Simulation summary

When ScV5 (Cmmm) is calculated with DFT-r2SCAN, the density of states within about 0.2 eV of the Fermi level is 1.512 states/eV per atom. When Ta5In3 (Cmmm, No. 65) is calculated with AM05, the density of states within about 0.2 eV of the Fermi level is 0.575 states/eV per atom. We ran DFT (LDA) on Ir2NiAgAl4 (Cmmm, No. 65) and found that its density of states within about 0.2 eV of the Fermi level is 0.327 states/eV per atom. When MoPt2 (Immm) (-2% uniaxial strain along [010]) is calculated with DFT-r2SCAN, the density of states within about 0.2 eV of the Fermi level is 0.598 states/eV per atom, the mean Fermi velocity is 5.350 10⁵ m/s, the energy relative to the unstrained cell is 4.943 meV/atom and the uniaxial stress, positive in tension is -5.168 GPa. We ran HSE12s on SrRhSi6 (P4/mmm) (on the lattice of SrRhAl6) (remark: doubtful: a control may not isolate what it is meant to, or may not be quite as described) and found that its density of states within about 0.2 eV of the Fermi level is 0.201 states/eV per atom. When Au6LiAg (Cmmm, No. 65) is calculated with DFT-HSE06, the density of states within about 0.2 eV of the Fermi level is 0.236 states/eV per atom. We ran DFT-r2SCAN on RuCoNiAl3 (P4mm, No. 99) ((001) plane strained biaxially by -2%) and found that its density of states within about 0.2 eV of the Fermi level is 0.342 states/eV per atom, its Drude plasma energy (mean over directions) is 4.136 eV, its Drude plasma energy (in the basal plane) is 4.428 eV, its resistivity times mean free path, ρλ (mean over directions) is 16.02 10⁻¹⁶ Ω m², its resistivity times mean free path, ρλ (in the basal plane) is 13.40 10⁻¹⁶ Ω m² and its resistivity times mean free path, ρλ (along c) is 26.34 10⁻¹⁶ Ω m². When CaAgMgSi2 (I-4m2) is calculated with DFT-PBEsol, the density of states within about 0.2 eV of the Fermi level is 0.191 states/eV per atom, the shear modulus (Hill average) is 47.30 GPa, the Young's modulus (Hill average) is 116.2 GPa, the elastic constant C11 is 124.0 GPa, the elastic constant C12 is 36.76 GPa and the elastic constant C13 is 41.76 GPa.